formula & space group & system & functional & remark & result \\
\hline
monoclinic hafnium oxide & - & O-site vacancy, O site, CN = 3 (Hf), d$_{avg}$ = 2.08 Å, M = 0 μB (q = +2), 1 μB (q = +1) & HSE06 + one-dimensional multiphonon theory & other routes probably dominate; such values missed their lab check badly, and real capture can be far faster & electron trapping cross-section at 300 K, direct multiphonon mechanism, trap charge +2 before capture 4.1e-16 cm²; electron trapping cross-section at 150 K, direct multiphonon mechanism, trap charge +2 before capture 2.7e-16 cm²; electron trapping cross-section at 450 K, direct multiphonon mechanism, trap charge +2 before capture 6.4e-16 cm²; electron trapping coefficient at 300 K via direct multiphonon emission, trap charge state +2 prior to capture 3.9e-09 cm³/s; E$_{σ}$ for electron capture near 300 K, initial charge state q = +2 0.03 eV \\
diamond cubic Si & Fd-3m & Al on Si's site next to Au on Si's site, net spin 1 μB at charge +1 and 2 μB at charge 0 & HSE06 + one-dimensional multiphonon theory & the spin is unsure; from an extrapolated curve; such values missed their lab check badly, and real capture can be far faster & direct nonradiative multiphonon hole capture cross section at T = 300 K, initial charge state 0 2.1e-14 cm²; direct nonradiative multiphonon hole capture cross section at T = 150 K, initial charge state 0 1.2e-14 cm²; direct nonradiative multiphonon hole capture cross section at T = 450 K, initial charge state 0 2.5e-14 cm²; nonradiative hole capture coefficient at 300 K, direct multiphonon emission, for a centre initially in charge state 0 3.3e-07 cm³/s; local Arrhenius activation energy of the cross-section for capturing a hole at charge 0, near 300 K 0.02 eV \\
GaN (gallium nitride) & - & Mn-vacancy pair (Mn$_{\mathrm{Ga}}$–V$_{\mathrm{Ga}}$), net magnetization 5 μB (q = 0), 4 μB (q = -1) & HISS + one-dimensional multiphonon theory with HSE06 coupling & the spin is unsure; from an extrapolated curve; other routes probably dominate; such values missed their lab check badly, and real capture can be far faster & direct nonradiative multiphonon hole capture cross section at T = 300 K, initial charge state -1 1.7e-18 cm² \\
β-Si3N4 & P63/m & Cd on Si's site, net spin 1 μB at charge +1 and 2 μB at charge 0 & r2SCAN + one-dimensional multiphonon theory with HSE06 coupling & the spin is unsure; a lower electronic state was found; one vibration describes it poorly; the carrier changes its orbital on the way; one charge would lose its carrier to a band; other routes probably dominate; such values missed their lab check badly, and real capture can be far faster & electron trapping cross-section at 300 K, direct multiphonon mechanism, trap charge +1 before capture 3.5e-20 cm² \\